compound & symmetry & theory & result \\
\hline
Mo$_{2}$O$_{13}$P$_{3}$ & C2/c, #15 & r2SCAN+U shifted to the HSE06 gap & calculated offset of the absorption onset above the band gap 0.01 eV; optical absorption edge at 10 μm⁻¹ (direct transitions only) 0.36 eV; optical absorption coefficient for vertical transitions at a wavelength of 589 nm 0.51 per μm; ideal PCE at 0.5 μm absorber thickness (direct transitions only) 1.0 % \\
iodosyl trifluoride & P2$_{1}$2$_{1}$2$_{1}$, #19 & r2SCAN shifted to the HSE06 gap with spin–orbit coupling & refractive index extrapolated to infinite wavelength 1.80; high-frequency dielectric constant ε$_{∞}$ 3.22; real refractive index (589 nm) 1.84; birefringence in the long-wavelength limit 0.088; birefringence Δn at 589 nm 0.098; V$_{d}$ 27 \\
C34H42Cl2N2 & P-1 & r2SCAN+rVV10 & formation energy relative to the convex hull 142 meV atom⁻¹; energy of cohesion 4.76 eV per atom; density ρ 1.35 g/cc \\
copper zinc gold oxide CuZnAuO$_{4}$ & Imma, #74 & r2SCAN & conduction-band effective mass along b 0.85 m_e; electron effective mass along [100] 0.88 m_e \\
Nd2HgO4 & C2/m & r2SCAN & conduction-band effective mass 1.20 m_e \\
rubidium germanium iodide & P2$_{1}$2$_{1}$2$_{1}$, #19 & r2SCAN+rVV10 & formation energy relative to the convex hull 0.0 meV atom⁻¹; energy of cohesion 2.74 eV per atom; density ρ 4.69 g/cc; formation energy E$_{f}$ calculated with spin–orbit coupling (SOC) -0.877 eV per atom \\
Bi$_{2}$O$_{7}$Te$_{2}$ & C2/m, #12 & GW (G0W0 from r2SCAN) & calculated smallest valence-to-conduction band separation at the same k-point 4.59 eV; quasiparticle residue at the top of the valence band 0.77; quasiparticle residue at the bottom of the conduction band 0.82; calculated E$_{g}$ (with SOC) 3.91 eV; calculated minimum vertical band gap in the presence of SOC 4.32 eV \\
intermetallic Rh$_{4}$AuIn$_{5}$ & P4/mmm, #123 & r2SCAN & K$_{0}$ 150 GPa \\